DFT results

[HSE06] ClCsGeO6 in P312: mean atomic volume = 15 Å³/atom
[WC] TiP-type AsHf: average DOS within approximately ±0.2 eV of the Fermi level = 0.287 states/eV per atom
[PET-OMAD-S (machine-learned potential)] Pb5Pt2 in R-3m: elastic stiffness c44 = 18.53 GPa, Voigt-Reuss-Hill Poisson ratio ν_VRH = 0.400, longitudinal wave velocity of the polycrystalline aggregate = 2.469 km s⁻¹, transverse sound velocity v_t of the polycrystalline aggregate = 1.007 km s⁻¹, Debye temperature from elastic wave velocities = 113.7 K
[SevenNet-0+D3(BJ) (machine-learned potential)] Zr2TiVS8 in P-3m1, at 1 GPa: mean atomic volume = 19 Å³/atom
[HSE06] Rb2LiNF6 in Fm-3m (remark: doubtful): m_h* (harmonic average over directions) = 3.045 m_e
[MACE-MPA-0 (machine-learned potential)] Al4CoNb4Pt3 in Pm: isotropic shear modulus μ (Hill approximation) = 52.34 GPa, isotropic Young's modulus in the Voigt–Reuss–Hill (VRH) scheme = 144.1 GPa, Voigt-Reuss-Hill Poisson ratio ν_VRH = 0.376, longitudinal wave velocity of the polycrystalline aggregate = 5.169 km s⁻¹, transverse sound velocity v_t of the polycrystalline aggregate = 2.302 km s⁻¹, Debye temperature from elastic wave velocities = 308.6 K
[LDA] Al4As4HgS in R3m: calculated band gap E_g = 1.2 eV
[rMS-RPBEl] C22H12S2 in P21, at 6 gigapascals: average electron effective mass = 1.46 m_e
[HSE06] Pb3SeTe4Zn2 in R3m: calculated band gap E_g = 0.0 eV
[MACE-MPA-0 (machine-learned potential)] Cu3PdPt in Imm2: formation energy per atom = -0.1 eV atom⁻¹
[AM05] GeHfMg2O6 in R3, R3 ordered phase, 54% dissimilar pairs (remark: doubtful: it includes the strain energy of another functional's geometry): energy per atom referenced to the R3-ordered phase with 46% unlike pairs = 20.57 meV atom⁻¹
[r2SCAN+D3(BJ)] Bi4GeSnTe8 in Cm, +3% axial strain along [010] at fixed cross-section: calculated band gap E_g = 0.2 eV
[r²SCAN] I6In2RbY in R3 (remark: doubtful): average electron effective mass = 1.82 m_e
[HSE06] In2NiO6Sn in R3: net magnetization = 0.2 Bohr magnetons per atom
[r²SCAN] Au2CdTe2 in P21/m: mean atomic volume = 25 Å³/atom
[r²SCAN] MgS3TeZn3 in P3m1, +4.5% shear deformation between [0001] and [1-100]: m_h* (harmonic average over directions) = 0.329 m_e, ΔE vs. the undeformed cell = 2.934 meV atom⁻¹, shearing stress = 0.861 GPa